Simulation summary

According to r2SCAN+rVV10, stannous oxide (Pnma, orthorhombic) has a theoretical band gap Eg of 1.8 eV. In experiments on SnO (P4/nmm), the band gap is 0.7 eV (indirect, optical absorption).
According to r2SCAN meta-GGA, In₃Ga₃P₂As₄ (P3m1, trigonal) (biaxial ε∥ = +2.4%, (112̄0) plane) (remark: doubtful: the gap is so narrow that the bands may be crossed or inverted) has a theoretical band gap Eg of 0.0 eV.
According to DFT (PBEsol), orthorhombic potassium niobium oxide has a theoretical band gap Eg of 2.0 eV.
According to HSE06 hybrid DFT, Mg₂TaN₃ (C2/c, monoclinic) ([010] axis strained by +1.5%, remaining dimensions unchanged) has a theoretical band gap Eg of 2.7 eV.
According to HSE06 hybrid DFT, cobalt metagermanate (R32, rhombohedral) (without spin polarization) has a theoretical band gap Eg of 0.0 eV.
According to r2SCAN-L, niobium disulphide (P6₃/mmc, hexagonal) has a theoretical band gap Eg of 0.0 eV. Measurements on NbS2 (2H, P63/mmc) find a band gap of 0 eV (a metal, no gap).
According to HSEsol, Mn₂RhN (P6̄m2, hexagonal) has a theoretical band gap Eg of 0.0 eV.
At the HSE06+D3(BJ) level, SiF₂O₃S₂ (P3₁21, trigonal) shows a theoretical band gap Eg of 3.6 eV.
According to HSE06 hybrid DFT, a sheet of Sn2SeTe has a theoretical band gap Eg of 0.9 eV.
According to SG4, SrIr₂In₉ (P6/mmm, hexagonal) ((112̄0) in-plane biaxial strain of +2.4%, no out-of-plane cell relaxation) has a theoretical band gap Eg of 0.0 eV.
At the HSE06 hybrid DFT level, Pd₂Si₅GeP₄ (P1, triclinic) (-1.5% [010] uniaxial strain) shows a theoretical band gap Eg of 0.4 eV.
According to r2SCAN meta-GGA, Pb₄SnSTe₄ (I4/mmm, tetragonal) (-2.4% [001] uniaxial strain) has a theoretical band gap Eg of 0.5 eV.
At the HSE06 hybrid DFT level, tin(II) sulfide (P2₁/m, monoclinic) shows a theoretical band gap Eg of 0.9 eV. In experiments on SnS (Pnma), the band gap is 1.09 eV (300 K, indirect).
At the HSE06 hybrid DFT level, alpha-YDS (P1̄, triclinic) (-0.5% [001] uniaxial strain) shows a theoretical band gap Eg of 6.5 eV.
At the HSE06+D3(BJ) level, TiMo₂TaS₈ (P6̄m2, hexagonal) ([11̄00] axis strained by +1.6%, remaining dimensions unchanged) shows a theoretical band gap Eg of 0.0 eV.
At the HSE06 hybrid DFT level, FrCsPtH₂ (P4/mmm, tetragonal) shows a theoretical band gap Eg of 2.1 eV.
According to rev-vdW-DF2, PtN₂O₂ (R3̄m, rhombohedral) (+1.2% [11̄00] uniaxial strain) has a theoretical band gap Eg of 1.4 eV.
According to evGW@r2SCAN, CdZrSi₂O₇ (C2, monoclinic) (-1.5% [100] uniaxial strain) has a theoretical band gap Eg of 6.8 eV.
According to r2SCAN meta-GGA, Ba₂SrRu₃O₉ (R3̄m, rhombohedral) has a theoretical band gap Eg of 0.0 eV.
At the DFT-LDA level, Pb₂ScO₃F (P4/nmm, tetragonal) shows a theoretical band gap Eg of 2.0 eV.
According to BEEF-vdW, InB₅P₃As₃ (Cm, monoclinic) (+4.5% [100]/[010] shear strain) has a theoretical band gap Eg of 0.0 eV.
At the rVV10 level, CH₆N₄O₄ (P2₁/c, monoclinic) (under an applied pressure of 6 GPa) shows a theoretical band gap Eg of 1.8 eV.
According to SCAN+rVV10, ordered NbTe₀.₂₅S₁.₇₅ (P3m1, trigonal) (+1.12% [112̄0]/[0001] shear strain) has a theoretical band gap Eg of 0.0 eV.
According to HSE06 hybrid DFT, ordered Sr₀.₅Ba₀.₅O₂ (C2, monoclinic) (at the lattice parameters of SrCaO₄) has a theoretical band gap Eg of 5.3 eV.